Calculated properties

r2SCAN predicts that a neutral In vacancy in Na2Li4InSb [R-3m] (32-atom cell) has a N(E) within ~0.4 eV of E$_{F}$ of 0.269 states/eV per atom.

AM05 gives MgAlB$_{4}$ [Immm] a N(E) within ~0.4 eV of E$_{F}$ of 0.142 states/eV per atom.

SCAN gives the Ti$_{Sc}$ defect in C14 ScRu$_{2}$ (8.33% Ti) a N(E) within ~0.4 eV of E$_{F}$ of 0.953 states/eV per atom.

PBEsol predicts that the V$_{As}$[0] defect in TaNbAsP [Imm2] (36-atom cell) has a N(E) within ~0.4 eV of E$_{F}$ of 0.330 states/eV per atom.

PBEsol predicts that ScTaGa$_{2}$Si$_{2}$ [C2] has a N(E) within ~0.4 eV of E$_{F}$ of 0.633 states/eV per atom.

r2SCAN+D3(BJ) predicts that a neutral Se-on-Au antisite (2-fold site) in β-AuSe [C2/m] (36-atom cell) has a N(E) within ~0.4 eV of E$_{F}$ of 0.189 states/eV per atom.

PBEsol predicts that the Zn$_{Pt}$ defect in Ru$_{3}$Pt [Pmm2] (25% Zn) has a N(E) within ~0.4 eV of E$_{F}$ of 0.998 states/eV per atom.

PBEsol gives CdPd7Si4 [Cm] (far pair) (remark: doubtful: the cells may differ in a second way, such as a distortion that only some of them made, so their differences needn't come from the stated change) a N(E) within ~0.4 eV of E$_{F}$ of 0.313 states/eV per atom and an energy of the pair relative to the two isolated defects of -0.922 eV.